Calculated properties

When ZrO2:(Ca,Nb) in the polar Pca2₁ phase, on 3.12% and 6.25% of cation sites respectively (cell relaxed to zero stress, single Zr29Nb2CaO64 SQS, all units switched together through Pbcm, oxygen penetrating the cation planes) is calculated with DFT (PBEsol) (remark: not checked against measurements), the polarization reversal barrier is 129.2 meV per formula unit, the E_reversed − E_initial (dopants fixed in place) is -0.3 meV per formula unit and the spontaneous polarization P_s (half the switched charge along c) is 66.2 μC/cm².

When solid Y(C5H4SiMe3)3 (C5H4SiMe3 has SMILES C[Si](C)(C)c1cc[cH-]c1) (molecular solid, SG Pbca, 8 f.u./cell) is calculated with r2SCAN+rVV10//rev-vdW-DF2 (remark: the same calculation in rev-vdW-DF2 missed its lab check on differences between like compounds), the vibrationless sublimation energy Δ_subE at 0 K is 154.6 kJ mol⁻¹ and the molar enthalpy of sublimation at T = 298 K, taken as the electronic sublimation energy minus 2RT is 149.6 kJ mol⁻¹.

When F on O's site next to N on O's site in HfSiO4 in I41/amd (charge -1, spin 1/2, about Cs symmetry, nucleus: F with 2 Hf at 2.04 to 2.29 Å, part of the defect, 2.57 Å from the atom with the most spin) is calculated with r2SCAN on HSE06 geometries (remark: this charge is never the stable one), the net unpaired spin inside the atomic Voronoi polyhedron is 0.000 electrons.

When an ordered monolayer of the carboxylic acid C19H38O2 (R-COOH → RCOO* + ½ H2, R = octadecyl) on clean Cu(110) (packing density 4.46 molecules/nm², 2 per supercell) is calculated with BEEF-vdW on rev-vdW-DF2 geometries (remark: not checked against measurements), the WF of the uncoated surface is 4.65 eV.

When an ordered monolayer of the amine C8H19N (R-NH2 → RNH2*, R = octyl) on clean β-Mo2N(001) slab (packing density 3.69 molecules/nm², 2 per supercell) is calculated with rev-vdW-DF2 (remark: this kind of calculation missed its lab check; r2SCAN+rVV10's magnetism here may be an artefact), the coating thickness t (highest atom of the surface before coating to highest atom of the monolayer, H ignored) is 8.2 Å.

We ran ωB97X-D3(BJ) on the reactant complex of the gas-phase ligand exchange Ti(N(CH3)2)2Cl2 + BH3 → TiH(N(CH3)2)Cl2 + BH2N(CH3)2 (S = 0) and found that its interatomic distance R(Ti-N) for the bond cleaved during the reaction is 1.84 Å, its Mayer bond index of the Ti-N bond that the reaction cleaves is 1.17, its interatomic distance R(B-H) for the bond cleaved during the reaction is 1.25 Å, its Mayer bond index of the B-H bond that the reaction cleaves is 0.66, its d(Ti–H) for the bond formed by the reaction is 1.93 Å and its Mayer bond order (MBO) of the Ti–H bond created during the reaction is 0.26.

When those unreacted Ge-H bonds that were held in place (7 per cell) around the step Ge-H* + HfCl4 → Ge-Cl* + HfHCl3 on Ge(100)-(2×1), with one H on each dimer atom (1.3 nm² cell) is calculated with finite-field PBEsol (remark: not checked against measurements; the product may have lower forms; each bond is taken as a local mode), the total infrared stretching intensity after the reaction step, polarised perpendicular to the surface is 132 km/mol.

We ran rev-vdW-DF2 on Hf_Si in ZrSi2(021) (Si termination, depth 5.3 Å) (axes c < a < b) and found that its h_Hf above the clean-surface top atomic plane is -4.66 Å, its deviation of the hafnium atom from the regular lattice position is 0.63 Å, its minimum Hf–Si interatomic distance is 2.56 Å, its minimum Hf–Zr interatomic distance is 2.82 Å, its AIM atomic charge q_Hf is 0.89 e and its maximum atomic displacement d_max in the host is 0.35 Å.

When the band of the C-O stretch of O bonded to C and Ru (mixed with the C-C stretch of CH bonded to two C and Ru; the lower in wavenumber of 2 such; one mode per cell) at the reacting site after the step Cu(acac)2 → Cu(acac)* + acac* on clean Ru(0001) (1.0 nm² surface cell) is calculated with r2SCAN+rVV10 (remark: the product may have lower forms), the mean internuclear distance r of the bonds taking part in the stretch is 1.305 Å, the Cartesian IFC between the bonded atoms in the bond direction is 32.2 eV/Å² and the band composition (share of the assigned motion) is 59 %.

When Ta(NMe2)5 adsorbed on bare GaN(10-10) (coverage 0.55 per nm², intact) is calculated with r2SCAN+rVV10 (remark: at best metastable, as a reacted form is lower in r2SCAN+rVV10), the Q_Bader(adsorbate), net is 0.13 e and the adsorption-induced vacuum level shift is -1.13 eV.

We ran B2GP-PLYP-D3(BJ)//ωB97X-D3(BJ) on gaseous Cr(CO)5(OH2) (name: aquapentacarbonylchromium) (remark: not checked against measurements; spin-contaminated) and found that its EA_ad (anion is a loosely bound fragment complex) is 1.17 eV and its vertical electron detachment energy of the weakly bound anionic fragment complex is 2.32 eV.

We ran DFT (PBEsol) on Sb_4 cluster on the clean TaC(100) surface (prior to any reaction with the substrate) (remark: the same calculation in r2SCAN+rVV10 missed its lab check) and found that its energy change on going from the flat-lying to the heaped or upright form is 0.75 eV.

We ran transition-state theory on RPBE with PBEsol's prefactor on an isolated Sn adatom at the A-type step (square microfacet) of Pt(111) (remark: the same calculation in r2SCAN+rVV10 missed its lab check on barriers; the prefactor is assumed, and may be tenfold off) and found that its exchange rate per path for step descent at 25 °C is 2000 s⁻¹, its exchange rate per path for step descent at 100 °C is 130000 s⁻¹, its exchange rate per path for step descent at 250 °C is 1.4e+07 s⁻¹ and its exchange rate per path for step descent at 400 °C is 1.9e+08 s⁻¹.

When the surface reaction Al(N(CH3)2)2Cl(ads) → Al(N(CH3)2)Cl(ads) + N(CH3)2(ads) on RuAl(110) with mixed Al/Ru termination is calculated with rev-vdW-DF2, the stretched Al-N bond length in the TS geometry (bond breaking) is 2.46 Å, the magnitude of the imaginary frequency at the transition state in the rigid-slab approximation is 102 cm⁻¹, the q_Bader(ads) at the TS is -0.04 e and the change in forward activation energy on including zero-point energy is -0.05 eV.

When a Zn atom (bonded to 4 O at 1.95 to 2.02 Å) in amorphous InZnO_x (In/Zn = 1/3) (melt-quench model no. 6, without defects) is calculated with HSE06 on r2SCAN geometries (remark: such values missed their lab check; a learned potential made the glass), the ⁶⁷Zn quadrupole coupling constant (C_Q) is 15.3 MHz.

When the reaction AlH(Cp)* → AlH* + (Cp)* on Al-terminated NiAl(100) is calculated with RPBE//rev-vdW-DF2 (remark: an adsorbate's ring lies on the surface, and has nearly left its metal; the barrier may be far too high, as the path may not begin at the reactant's lowest pose; no saddle, as the path falls straight to the products), the forward barrier on the proposed reaction coordinate, measured from the adsorbed reactant is 0.51 eV.